First-principles data

binary-encounter-Bethe (BEB) theory on G0W0 levels//ωB97X-D3(BJ) predicts that gaseous ReO(OMe) (name: methoxooxorhenium) (remark: not checked against measurements) has an electron-impact total ionization cross section (TICS) at 50 eV of 11.3 Å², an electron-impact total ionization cross section (TICS) at 70 eV of 12.0 Å², an electron-impact total ionization cross section (TICS) at 100 eV of 11.8 Å², an electron-impact total ionization cross section (TICS) at 200 eV of 9.65 Å², an electron-impact total ionization cross section (TICS) at 500 eV of 5.83 Å² and an electron-impact total ionization cross section (TICS) at 1000 eV of 3.57 Å². binary-encounter-Bethe (BEB) theory on G0W0 levels//ωB97X-D3(BJ) predicts that gaseous AlMe(nPr) (name: methyl(propyl)aluminium) (remark: not checked against measurements) has an electron-impact total ionization cross section (TICS) at 50 eV of 15.8 Å², an electron-impact total ionization cross section (TICS) at 70 eV of 16.2 Å², an electron-impact total ionization cross section (TICS) at 100 eV of 15.3 Å², an electron-impact total ionization cross section (TICS) at 200 eV of 11.7 Å², an electron-impact total ionization cross section (TICS) at 500 eV of 6.63 Å² and an electron-impact total ionization cross section (TICS) at 1000 eV of 3.97 Å².